Within SCAN, Ir3TiO8 [No. 65] (remark: doubtful: it includes the strain energy of another functional's geometry) is found to have a formation energy from the elements of -1.51 eV per atom. Within PBE+D3(BJ), Al4AsSb3 [No. 38] is found to have a calculated min. direct gap of 0.506 eV.